- interstitial Cl in the subsurface of Si-terminated TaSi2(10-12), 1.0 Cl atoms/nm², most stable site up to 2.15 Å deep: BEEF-vdW on rescaled rev-vdW-DF2 geometries (remark: the same calculation in rev-vdW-DF2 missed its lab check on pure metals; a host atom moved far off its site; metastable, as a structure with a displaced host atom lies over 1 eV lower; reference state: a host atom moved far off its site) energy relative to Cl on the surface 6.98 eV